tetragonal Nb4N3 (I4/mmm), interstitial Cl diffusion, via a kick-out step in which Cl replaces a lattice N atom by RPBE on rescaled r²SCAN geometries (remark: not checked against measurements; the small cell strains the saddle, raising its energy; a lower path may have been missed) => migration energy for three-dimensional diffusion excluding zero-point energy 3.68 eV, ZPE-corrected 3D migration barrier (ZPE from r2SCAN) 3.68 eV